r²SCAN gives SrNb₂O₆ (strontium metaniobate) in C2/m, no. 12 a dimensionless Fröhlich coupling strength for electrons of 3.38, an electron polaron binding energy of 240 meV, an electron polaron effective mass of 3.3 m0, a hole Fröhlich parameter αh of 3.76, a hole polaron binding energy of 287 meV and a ⟨ħω_LO⟩ of 70 meV.
r²SCAN gives BaZnO₂ (barium zinc oxide) in Cmcm, no. 63 a dimensionless Fröhlich coupling strength for electrons of 1.86, an electron polaron binding energy of 95 meV, an electron polaron effective mass of 0.51 m0 and a ⟨ħω_LO⟩ of 50 meV.
r2SCAN+rVV10 and r2SCAN predicts that Ba₅P₂OS in Cmc2₁, no. 36 has a dimensionless Fröhlich coupling strength for electrons of 1.60, an electron polaron binding energy of 44 meV, an electron polaron effective mass of 0.50 m0, a hole Fröhlich parameter αh of 1.82, a hole polaron binding energy of 50 meV and a polaron mass for holes of 0.65 m0.
r²SCAN predicts that SrCaNF in R3m, no. 160 has a dimensionless Fröhlich coupling strength for electrons of 2.02, an electron polaron binding energy of 106 meV, an electron polaron effective mass of 0.62 m0, a hole Fröhlich parameter αh of 7.67 and a ⟨ħω_LO⟩ of 51 meV.
r²SCAN gives HfSnO4 in Cmmm a dimensionless Fröhlich coupling strength for electrons of 1.47, an electron polaron binding energy of 113 meV, an electron polaron effective mass of 0.48 m0, a hole Fröhlich parameter αh of 3.25, a hole polaron binding energy of 257 meV and a polaron mass for holes of 3.6 m0.
r²SCAN gives Ca₃P₆O₆N₈ in P-3, no. 147 a dimensionless Fröhlich coupling strength for electrons of 4.48, an electron polaron binding energy of 220 meV, an electron polaron effective mass of 2.8 m0, a hole Fröhlich parameter αh of 6.38 and a ⟨ħω_LO⟩ of 46 meV.
r²SCAN predicts that Ca₄MgAl₂Si₃O₁₄ in P1, no. 1 has a dimensionless Fröhlich coupling strength for electrons of 3.01, an electron polaron binding energy of 173 meV, an electron polaron effective mass of 0.91 m0, a hole Fröhlich parameter αh of 13.3 and a ⟨ħω_LO⟩ of 55 meV.
r²SCAN predicts that half-Heusler TaCoSn has a dimensionless Fröhlich coupling strength for electrons of 0.377, an electron polaron binding energy of 14 meV, an electron polaron effective mass of 1.3 m0, a hole Fröhlich parameter αh of 0.380, a hole polaron binding energy of 15 meV and a polaron mass for holes of 1.4 m0.
r²SCAN gives nantokite (copper monochloride) a dimensionless Fröhlich coupling strength for electrons of 0.981, an electron polaron binding energy of 24 meV, an electron polaron effective mass of 0.33 m0, a hole Fröhlich parameter αh of 2.41, a hole polaron binding energy of 60 meV and a polaron mass for holes of 2.9 m0.
r²SCAN predicts that ZnScGaO₄ in R3m, no. 160 has a dimensionless Fröhlich coupling strength for electrons of 1.48, an electron polaron binding energy of 111 meV, an electron polaron effective mass of 0.48 m0, a hole Fröhlich parameter αh of 4.54, a hole polaron binding energy of 353 meV and a ⟨ħω_LO⟩ of 74 meV.
r²SCAN predicts that Ba₂LaInO₅ in Cmc2₁, no. 36 has a dimensionless Fröhlich coupling strength for electrons of 2.07, an electron polaron binding energy of 112 meV, an electron polaron effective mass of 0.65 m0, a hole Fröhlich parameter αh of 8.36 and a ⟨ħω_LO⟩ of 53 meV.
r²SCAN gives KBePO₄ (potassium beryllium phosphate) in Pna2₁, no. 33 a dimensionless Fröhlich coupling strength for electrons of 3.35, an electron polaron binding energy of 201 meV, an electron polaron effective mass of 1.2 m0, a hole Fröhlich parameter αh of 8.61 and a ⟨ħω_LO⟩ of 57 meV.